Relaxed structures from a DFT study of the etch step SF6(g) → 2 F (each on 1 Si) + SF4 (on 1 Ge), where the SF4 is held only through its F, with no bond from its S to the surface (SF6 breaking its S-F bond) on bare Si0.5Ge0.5(100), with buckled dimers (p(2×2))

They can include metastable forms, forms that only their symmetry keeps from distorting, and reference structures, such as a clean host or a free molecule. Many lattices were held, and may come from another functional. Learned potentials proposed many of the starting structures, and made any amorphous part.

A slab (6 F, 28 Ge, 16 H, 1 S and 28 Si atoms), relaxed in r2SCAN+rVV10 with the first 32 atoms held:
79
Lattice="11.0667 0 0 0 11.0667 0 0 0 27.5" pbc="T T F"
H 3.598 0.842 6.015
H 9.121 0.841 6.005
H 4.704 1.916 6.021
H 10.257 1.954 6.036
H 0.807 3.582 6.037
H 6.372 3.599 6.017
H 1.93 4.685 6.029
H 7.483 4.721 6.046
H 9.133 6.326 6.044
H 3.584 6.371 6
H 4.724 7.489 6.036
H 10.237 7.505 6.044
H 0.831 9.102 6.049
H 6.342 9.119 6.042
H 1.928 10.234 6.017
H 7.467 10.225 6.018
Ge 2.767 0 6.959
Ge 8.3 0 6.959
Si 0 2.767 6.959
Ge 5.533 2.767 6.959
Ge 2.767 5.533 6.959
Si 8.3 5.533 6.959
Si 0 8.3 6.959
Si 5.533 8.3 6.959
Si 1.383 1.383 8.343
Ge 6.917 1.383 8.343
Si 4.15 4.15 8.343
Ge 9.683 4.15 8.343
Si 1.383 6.917 8.343
Si 6.917 6.917 8.343
Ge 4.15 9.683 8.343
Ge 9.683 9.683 8.343
Si 2.708 2.832 9.673
Si 0.044 5.526 9.705
Ge 5.544 5.516 9.727
Ge 2.77 8.253 9.745
Si 8.238 8.327 9.686
Si 5.538 11.065 9.723
Ge 0.008 0.034 9.767
Ge 8.35 2.715 9.792
Ge 4.094 1.413 10.992
Ge 9.64 6.919 10.977
Si 1.348 4.143 11.141
Si 6.958 4.142 11.063
Si 1.421 9.684 11.053
Si 9.736 1.381 11.248
Ge 4.18 6.895 11.236
Ge 6.887 9.687 11.183
Ge 5.543 2.782 12.424
Si 8.277 5.544 12.36
Ge 11.053 8.328 12.393
Si 2.765 11.054 12.367
Si 0.042 2.766 12.586
Ge 2.723 5.487 12.637
Si 5.536 8.303 12.648
Ge 8.347 11.054 12.663
Si 1.476 1.321 13.846
Ge 9.609 4.201 13.884
Si 7.01 6.874 13.857
Si 4.057 9.734 13.854
Ge 1.442 7.082 14.021
Si 9.632 9.505 14
Ge 6.997 1.529 14.052
Ge 4.053 3.985 14.073
Si 4.866 0.695 14.645
Si 0.634 10.353 14.617
Si 6.18 4.837 14.661
Si 10.374 6.314 14.662
Ge 3.119 2.16 15.536
Ge 8.638 7.818 15.495
Ge 2.39 8.879 15.502
Ge 7.903 3.33 15.569
F 0.23 3.472 17.114
F 1.751 5.097 17.098
F 10.698 5.559 17.608
S 0.719 4.547 18.158
F 1.797 3.544 18.697
F 10.745 4.006 19.203
F 1.2 5.632 19.187

A slab (6 F, 28 Ge, 16 H, 1 S and 28 Si atoms), relaxed in r2SCAN+rVV10 with the first 32 atoms held:
79
Lattice="11.0667 0 0 0 11.0667 0 0 0 27.5" pbc="T T F"
H 3.598 0.842 6.015
H 9.121 0.841 6.005
H 4.704 1.916 6.021
H 10.257 1.954 6.036
H 0.807 3.582 6.037
H 6.372 3.599 6.017
H 1.93 4.685 6.029
H 7.483 4.721 6.046
H 9.133 6.326 6.044
H 3.584 6.371 6
H 4.724 7.489 6.036
H 10.237 7.505 6.044
H 0.831 9.102 6.049
H 6.342 9.119 6.042
H 1.928 10.234 6.017
H 7.467 10.225 6.018
Ge 2.767 0 6.959
Ge 8.3 0 6.959
Si 0 2.767 6.959
Ge 5.533 2.767 6.959
Ge 2.767 5.533 6.959
Si 8.3 5.533 6.959
Si 0 8.3 6.959
Si 5.533 8.3 6.959
Si 1.383 1.383 8.343
Ge 6.917 1.383 8.343
Si 4.15 4.15 8.343
Ge 9.683 4.15 8.343
Si 1.383 6.917 8.343
Si 6.917 6.917 8.343
Ge 4.15 9.683 8.343
Ge 9.683 9.683 8.343
Si 2.719 2.823 9.674
Si 0.042 5.518 9.698
Ge 5.526 5.535 9.72
Ge 2.763 8.267 9.749
Si 8.247 8.303 9.684
Si 5.55 11.061 9.728
Ge 0.02 0.029 9.772
Ge 8.35 2.717 9.791
Ge 4.093 1.393 11.01
Si 6.973 4.189 11.032
Ge 9.694 6.945 10.987
Si 1.351 4.134 11.119
Si 1.425 9.689 11.083
Si 9.722 1.363 11.241
Ge 4.156 6.897 11.244
Ge 6.884 9.654 11.168
Si 8.284 5.576 12.338
Ge 5.58 2.829 12.388
Ge 0.002 8.335 12.417
Si 2.774 11.057 12.424
Si 0.075 2.715 12.55
Ge 2.647 5.526 12.631
Ge 8.396 10.946 12.634
Si 5.513 8.309 12.659
Ge 9.706 4.246 13.762
Si 1.444 1.264 13.864
Ge 6.819 1.266 13.916
Si 7.043 6.932 13.861
Si 3.95 9.597 13.943
Ge 3.984 3.974 13.989
Ge 1.298 7.047 14.028
Si 9.722 9.478 14.013
Si 5.995 5.011 14.633
Si 4.662 0.591 14.653
Ge 7.723 3.312 14.842
Si 10.425 6.112 15.093
Si 0.495 10.527 15.065
Ge 3.06 2.207 15.491
Ge 8.657 7.825 15.523
Ge 2.281 8.786 15.56
F 0.038 0.113 16.504
F 10.837 5.416 16.555
F 8.166 3.145 16.72
S 10.136 3.132 17.467
F 0.474 3.129 18.146
F 9.668 1.851 18.17
F 9.539 4.138 18.454

A slab (6 F, 28 Ge, 16 H, 1 S and 28 Si atoms), relaxed in r2SCAN+rVV10 with the first 32 atoms held:
79
Lattice="11.0667 0 0 0 11.0667 0 0 0 27.5" pbc="T T F"
H 3.598 0.842 6.015
H 9.121 0.841 6.005
H 4.704 1.916 6.021
H 10.257 1.954 6.036
H 0.807 3.582 6.037
H 6.372 3.599 6.017
H 1.93 4.685 6.029
H 7.483 4.721 6.046
H 9.133 6.326 6.044
H 3.584 6.371 6
H 4.724 7.489 6.036
H 10.237 7.505 6.044
H 0.831 9.102 6.049
H 6.342 9.119 6.042
H 1.928 10.234 6.017
H 7.467 10.225 6.018
Ge 2.767 0 6.959
Ge 8.3 0 6.959
Si 0 2.767 6.959
Ge 5.533 2.767 6.959
Ge 2.767 5.533 6.959
Si 8.3 5.533 6.959
Si 0 8.3 6.959
Si 5.533 8.3 6.959
Si 1.383 1.383 8.343
Ge 6.917 1.383 8.343
Si 4.15 4.15 8.343
Ge 9.683 4.15 8.343
Si 1.383 6.917 8.343
Si 6.917 6.917 8.343
Ge 4.15 9.683 8.343
Ge 9.683 9.683 8.343
Si 2.706 2.832 9.671
Si 0.043 5.525 9.704
Ge 5.547 5.515 9.727
Ge 2.772 8.252 9.744
Si 8.238 8.327 9.686
Si 5.537 11.065 9.722
Ge 0.009 0.03 9.769
Ge 8.351 2.714 9.794
Ge 4.092 1.411 10.987
Ge 9.637 6.914 10.975
Si 1.345 4.142 11.138
Si 6.957 4.137 11.067
Si 1.419 9.677 11.056
Ge 4.186 6.897 11.234
Ge 6.889 9.689 11.182
Si 9.736 1.379 11.25
Ge 5.542 2.771 12.421
Si 8.275 5.543 12.365
Ge 11.051 8.315 12.395
Si 2.766 11.053 12.362
Si 0.043 2.763 12.587
Ge 2.726 5.485 12.624
Si 5.542 8.307 12.649
Ge 8.349 11.051 12.668
Si 1.484 1.322 13.845
Ge 9.612 4.2 13.886
Si 7.019 6.886 13.864
Si 4.062 9.739 13.85
Ge 1.459 7.074 14.02
Si 9.644 9.504 14
Ge 6.993 1.523 14.056
Ge 4.055 3.985 14.056
Si 6.178 4.847 14.646
Si 0.652 10.347 14.608
Si 4.859 0.7 14.653
Si 10.394 6.306 14.67
Ge 3.11 2.18 15.539
Ge 8.663 7.819 15.5
Ge 2.405 8.87 15.494
Ge 7.888 3.336 15.559
F 10.858 2.223 16.948
F 9.508 0.501 17.357
F 0.646 0.257 17.56
S 10.637 1.248 18.168
F 9.567 2.228 18.765
F 0.705 1.986 18.963
F 10.421 0.265 19.374

A slab (6 F, 28 Ge, 16 H, 1 S and 28 Si atoms), relaxed in r2SCAN+rVV10 with the first 32 atoms held:
79
Lattice="11.0667 0 0 0 11.0667 0 0 0 27.5" pbc="T T F"
H 3.598 0.842 6.015
H 9.121 0.841 6.005
H 4.704 1.916 6.021
H 10.257 1.954 6.036
H 0.807 3.582 6.037
H 6.372 3.599 6.017
H 1.93 4.685 6.029
H 7.483 4.721 6.046
H 9.133 6.326 6.044
H 3.584 6.371 6
H 4.724 7.489 6.036
H 10.237 7.505 6.044
H 0.831 9.102 6.049
H 6.342 9.119 6.042
H 1.928 10.234 6.017
H 7.467 10.225 6.018
Ge 2.767 0 6.959
Ge 8.3 0 6.959
Si 0 2.767 6.959
Ge 5.533 2.767 6.959
Ge 2.767 5.533 6.959
Si 8.3 5.533 6.959
Si 0 8.3 6.959
Si 5.533 8.3 6.959
Si 1.383 1.383 8.343
Ge 6.917 1.383 8.343
Si 4.15 4.15 8.343
Ge 9.683 4.15 8.343
Si 1.383 6.917 8.343
Si 6.917 6.917 8.343
Ge 4.15 9.683 8.343
Ge 9.683 9.683 8.343
Si 2.707 2.832 9.672
Si 0.044 5.525 9.704
Ge 5.545 5.515 9.726
Ge 2.771 8.253 9.744
Si 8.238 8.327 9.686
Si 5.537 11.065 9.723
Ge 0.01 0.032 9.767
Ge 8.351 2.714 9.793
Ge 4.089 1.41 10.99
Ge 9.64 6.918 10.975
Si 1.346 4.142 11.141
Si 6.955 4.138 11.064
Si 1.42 9.68 11.055
Si 9.738 1.38 11.248
Ge 4.182 6.895 11.234
Ge 6.887 9.687 11.182
Ge 5.539 2.774 12.421
Si 8.275 5.542 12.357
Ge 11.054 8.32 12.395
Si 2.763 11.052 12.368
Si 0.043 2.764 12.588
Ge 2.723 5.486 12.632
Si 5.537 8.304 12.647
Ge 8.35 11.052 12.662
Si 1.48 1.323 13.854
Ge 9.608 4.202 13.878
Si 7.012 6.876 13.855
Si 4.058 9.734 13.852
Ge 6.997 1.524 14.047
Ge 1.448 7.078 14.024
Si 9.636 9.504 13.999
Ge 4.051 3.983 14.064
Si 4.867 0.695 14.641
Si 0.639 10.353 14.619
Si 6.178 4.839 14.652
Si 10.38 6.311 14.665
Ge 3.126 2.165 15.54
Ge 8.643 7.817 15.494
Ge 2.395 8.877 15.503
Ge 7.897 3.33 15.558
F 0.139 3.241 17.071
F 1.528 4.974 17.228
F 10.42 5.255 17.615
S 0.475 4.299 18.191
F 1.591 3.353 18.758
F 10.481 3.633 19.139
F 0.806 5.364 19.298

A slab (6 F, 28 Ge, 16 H, 1 S and 28 Si atoms), relaxed in r2SCAN+rVV10 with the first 32 atoms held:
79
Lattice="11.0667 0 0 0 11.0667 0 0 0 27.5" pbc="T T F"
H 3.598 0.842 6.015
H 9.121 0.841 6.005
H 4.704 1.916 6.021
H 10.257 1.954 6.036
H 0.807 3.582 6.037
H 6.372 3.599 6.017
H 1.93 4.685 6.029
H 7.483 4.721 6.046
H 9.133 6.326 6.044
H 3.584 6.371 6
H 4.724 7.489 6.036
H 10.237 7.505 6.044
H 0.831 9.102 6.049
H 6.342 9.119 6.042
H 1.928 10.234 6.017
H 7.467 10.225 6.018
Ge 2.767 0 6.959
Ge 8.3 0 6.959
Si 0 2.767 6.959
Ge 5.533 2.767 6.959
Ge 2.767 5.533 6.959
Si 8.3 5.533 6.959
Si 0 8.3 6.959
Si 5.533 8.3 6.959
Si 1.383 1.383 8.343
Ge 6.917 1.383 8.343
Si 4.15 4.15 8.343
Ge 9.683 4.15 8.343
Si 1.383 6.917 8.343
Si 6.917 6.917 8.343
Ge 4.15 9.683 8.343
Ge 9.683 9.683 8.343
Si 2.708 2.832 9.672
Si 0.044 5.525 9.703
Ge 5.545 5.515 9.729
Ge 2.771 8.252 9.745
Si 8.238 8.326 9.686
Si 5.537 11.064 9.723
Ge 0.008 0.03 9.769
Ge 8.349 2.715 9.793
Ge 4.09 1.41 10.99
Ge 9.637 6.911 10.974
Si 1.348 4.143 11.14
Si 6.952 4.135 11.069
Si 1.416 9.675 11.057
Si 9.733 1.379 11.249
Ge 4.182 6.896 11.237
Ge 6.888 9.687 11.183
Ge 5.538 2.77 12.428
Si 8.273 5.541 12.362
Ge 11.044 8.315 12.395
Si 2.761 11.051 12.363
Si 0.042 2.764 12.584
Ge 2.726 5.485 12.633
Si 5.538 8.307 12.651
Ge 8.346 11.051 12.668
Si 1.48 1.323 13.843
Ge 9.614 4.203 13.881
Si 7.014 6.88 13.861
Si 4.061 9.745 13.852
Ge 1.454 7.08 14.025
Si 9.64 9.503 13.999
Ge 6.994 1.523 14.063
Ge 4.054 3.983 14.069
Si 0.645 10.353 14.609
Si 4.856 0.708 14.66
Si 6.182 4.84 14.655
Si 10.388 6.311 14.672
Ge 3.097 2.179 15.549
Ge 8.65 7.818 15.501
Ge 2.4 8.882 15.5
Ge 7.901 3.334 15.562
F 10.679 1.23 17.133
F 8.732 0.151 17.227
F 10.624 10.144 17.703
S 9.921 0.387 18.236
F 9.225 1.693 18.757
F 0.049 0.619 19.231
F 9.17 10.607 19.324
